Computed values

We ran r2SCAN with semicore states on an In atom (bonded to 5 O at 2.07 to 2.24 Å) in low-density amorphous structure of InGaZnO4 at 4.75 grams per cubic centimetre (no defects, quench #7) (remark: such values missed their lab check, which had only other elements; a learned potential made the glass) and found that its quadrupole coupling C_Q of ¹¹⁵In is -115 MHz. When the etch step (*O)2(*S)SiF + HF(g) + HF(g) → (*O)(*S)SiF2 + *OH + HF(g) (HF breaking the Si-O back bond, with a second HF as the proton's relay; S in place of one of the site's O neighbours) on hydroxylated (101) surface of α-cristobalite SiO2 with 4.9 single silanol groups nm⁻² (cell area 1.63 nm²) is calculated with HSE06-D3(BJ)//r2SCAN+rVV10 (remark: not checked against measurements), the co-adsorption energy of both molecules before reaction (negative if bound) is -1.24 eV, the reaction energy (from the separated reactants to the separated products) is 0.24 eV, the reaction energy (from the separated reactants to the separated products, at the best site found) is -0.22 eV and the reaction energy (from the separated reactants to the adsorbed products, before desorption) is -0.35 eV. We ran rev-vdW-DF2 on the reaction Ru(cymene)(tmm)* → Ru(CH2C(CH)CH2)(cymene)* + H* on Ru(0001) precovered with 10.1 H per nm² (1.59 nm² cell, cymene: p-cymene, tmm: trimethylenemethane) (remark: the search may have missed a lower arrangement of the layer) and found that its C-H distance in the transition state (breaking bond) is 1.58 Å, its magnitude of the transition state's imaginary frequency (rigid slab) is 788 cm-1, its net Bader charge on the adsorbate in the transition state is -0.03 e and its zero-point correction to the forward barrier is -0.14 eV. When an isolated pair of neutral Rh and Pb atoms (lowest electronic state found, relative to the separate atoms) is calculated with scalar-relativistic MP2 (remark: not checked against measurements), the interaction energy (0.8 Å apart) is 790.0 eV, the interaction energy (0.9 Å apart) is 484.6 eV and the interaction energy (1 Å apart) is 307.3 eV. When a freestanding (100) thin film (t = 0.4 nm) of Al (space group Fm-3m) (2 ML, T = 300 K, I ∥ [011]) is calculated with PBEsol on rescaled r2SCAN geometries (remark: not checked against measurements), the ballistic conductance per width (Fermi level shifted by -0.2 eV) is 8.32 G₀/nm, the ballistic conductance per width (Fermi level shifted by -0.1 eV) is 8.41 G₀/nm, the ballistic conductance per width (Fermi level shifted by +0.1 eV) is 8.61 G₀/nm and the ballistic conductance per width (Fermi level shifted by +0.2 eV) is 9.29 G₀/nm. When *MoO2Br2 → *MoO2Br + *Br over Mo(110) is calculated with harmonic transition-state theory on RPBE//rev-vdW-DF2 (remark: it probably has a faster way to split), the log10 of the forward rate constant in s⁻¹ (200 °C) is 10.0, the log10 of the forward rate constant in s⁻¹ (300 °C) is 10.4, the log10 of the forward rate constant in s⁻¹ (400 °C) is 10.7, the log10 of the backward rate constant in s⁻¹ (300 °C, per site at unit coverages) is 7.5 and the log10 of the reaction probability per collision from the gas (300 °C) is 0.0. When N on O's site in monoclinic HfO2 (space group P21/c) (charge +4, at a 3-fold site of O, C1 symmetry, local vibrational mode: the highest of 2) is calculated with PBEsol at r2SCAN's lattice (remark: its lab check passed, but had no case like this), the harmonic wavenumber is 1097 cm-1.